DFT results

## K3NaAu2As2 [No. 6], at 4 GPa
HSE06 hybrid DFT results
calculated band gap: 1.38 eV

## Cs2TaBr6 [Fm-3m]
HSE06 hybrid DFT results
lowest optical phonon at the zone centre (negative if imaginary): 32.56 cm⁻¹

## LaFeIrAsP [No. 21]
PBEsol+DMFT results
largest lasting moment of a d shell in the paramagnet: 0.290 μB
largest instantaneous moment of a d shell: 1.739 μB
mass enhancement of the quasiparticles: 1.208

## Cu4AlGaO7 [No. 194]
r2SCAN meta-GGA results
density of states within about 0.4 eV of the Fermi level: 0.504 states/eV per atom
spin polarisation near the Fermi level: -74.56 %
largest spin moment on one atom: 0.631 μB

## monoclinic tungsten(VI) oxide [No. 14], +1.5% shear strain between [010] and [001]
HSE06 hybrid DFT results
mean distance to the nearest neighbour: 1.778 Å
shortest distance from O to its first shell of neighbours: 1.760 Å
longest distance from O to its first shell of neighbours: 1.963 Å

## CoNi2Sn3 [P-3m1], on the lattice of CoNi2Al3
vdW-DF-cx+SOC results
density of states within about 0.2 eV of the Fermi level: 0.264 states/eV per atom

## Ca2PdAu3Ga2 [No. 156]
DFT (PBEsol) results
density of states within about 0.2 eV of the Fermi level: 0.468 states/eV per atom

## Cd4S3Te [No. 6]
PET-OMat-S (machine-learned potential) results
formation energy: -0.57 eV/atom